Simulation summary

Task: estimate the DFT (r2SCAN) result for a (10-10) slab of SrPt3Al2 (P6/mmm) (terminated by a half layer of SrPt, with Al beneath).
Answer: tensile surface stress averaged over directions 2.8 N/m

Q: What does r²SCAN+rVV10 with HSE06 band edges give for Sc on Sb's site in CuScSb2S5 (Cmc21) (site 4a at 0 0.35 0.78, in the growth that favours it most)?
A: The formation energy with Fermi level in mid gap is 0.66 eV.